Calculated properties

MoCoSi [F4̄3m, #216] by LDA -> net spin moment 0.00 μB per atom
SrMgZrVO₆ [F4̄3m, #216] by PBEsol -> net spin moment 0.10 μB per atom
BaCrS2 [P4/nmm], +1.5% biaxial strain in the (001) plane by HSE06 -> net spin moment 1.00 μB per atom
Cr₂FeGaN [P4/mmm, #123] by PBEsol+SOC -> net spin moment 0.68 μB per atom
NbIr₂Fe [Cmcm, #63] by r²SCAN -> net spin moment 0.40 μB per atom
Ti₂Pd₅Cu [I4/mmm, #139] by GAM -> net spin moment 0.16 μB per atom
ordered MoIn₀.₅Ga₀.₅O₄ [Imm2, #44], under 2.5 GPa pressure by HSE06 -> net spin moment 0.17 μB per atom
Mn₁₃Co₂ [C2/m, #12] by r²SCAN (remark: doubtful) -> net spin moment 1.27 μB per atom
MnS2 [P-3m1], +3.6% biaxial strain in the (0001) plane by HSE12s -> net spin moment 1.00 μB per atom
WMnAs [P4/nmm, #129] by HSE06 (remark: not the ground state) -> net spin moment 1.20 μB per atom
TaMnCo2 [P4/mmm], spins 120° spiral by PBEsol -> net spin moment 0.00 μB per atom
PdCo₂Pt₅Ni₂ [P2/m, #10], ε_[100] = -2%, uniaxial by r²SCAN -> net spin moment 0.79 μB per atom
ordered VPtSe₂.₅Te₁.₅ [P3m1, #156] by LDA -> net spin moment 0.23 μB per atom
CoNiCl₆ [P3̄1m, #162], ε_[0001] = +3%, uniaxial by rev-vdW-DF2 -> net spin moment 0.12 μB per atom
KMnVF6 [P312], -3% biaxial strain in the (0001) plane by HLE16 -> net spin moment 0.78 μB per atom
CrPd₃ [I4/mmm, #139], (001) in-plane biaxial strain of -2.4%, no out-of-plane cell relaxation by r²SCAN -> net spin moment 0.84 μB per atom
MnCo2Pb [Fm-3m] by PBEsol -> net spin moment 1.28 μB per atom
CrCdO₆I [P3̄1c, #163], FM state by PBEsol -> net spin moment 0.33 μB per atom
Co₃Pd₂Ni₃ [P3m1, #156] by r²SCAN -> net spin moment 1.05 μB per atom
Rb₂AuNiF₆ [Fm3̄m, #225], at the lattice parameters of Rb₂AgNiF₆ by PBEsol -> net spin moment 0.10 μB per atom
D03-ordered triiron aluminide, ε_[110] = +1.5%, uniaxial by PBEsol+SOC -> net spin moment 1.46 μB per atom; vs lab value: unstrained Fe3Al (Fm-3m): saturation moment per atom = 1.3 μB
CuIn₂PtO₆ [R3, #146], at the lattice parameters of CuBi₂PtO₆ by r2SCAN-L -> net spin moment 0.10 μB per atom
W4Fe [I4/m] by BLYP -> net spin moment 0.43 μB per atom
InMn₂Rh₃ [P4/mmm, #123], ε_[001] = -1.6%, uniaxial by EV93 -> net spin moment 1.39 μB per atom
Li7Mn5O12 [P2/m], -3% biaxial strain in the (100) plane by OFR2 -> net spin moment 0.50 μB per atom
VFeCoAg [Pmmm, #47] by LDA (remark: doubtful) -> net spin moment 0.23 μB per atom
Cr4SnS8 [F-43m], spins tetrahedral by LDA -> net spin moment 0.00 μB per atom
Au₇Co [Fm3̄m, #225], at the lattice parameters of Ir₇Co by r²SCAN -> net spin moment 0.25 μB per atom
Co₃Cu₅ [P4mm, #99] by BLYP -> net spin moment 0.59 μB per atom
Fe₂MnPd [Fm3̄m, #225], under 10 GPa pressure by PBEsol+SOC -> net spin moment 1.88 μB per atom
Mn₂Ir₂Co₂GaSi [P4̄m2, #115] by HSE06 -> net spin moment 1.20 μB per atom
Fe₄Co₄N [I4/mmm, #139], shear strain of +2.4% between the [110] and [001] directions by r²SCAN -> net spin moment 1.98 μB per atom